First-principles data

compound	symmetry	functional	width of the hyperbolic range of photon energy [eV]	chroma C*	lightness L*	redness a*	yellowness b*	least plasma energy over polarisations [eV]
Th2C	Fd-3m	r2SCAN meta-GGA	0.00	8	79	1	8	3.48
YPd₂Al	Fm-3m, #225	r2SCAN meta-GGA	0.00	42	78	4	42	5.83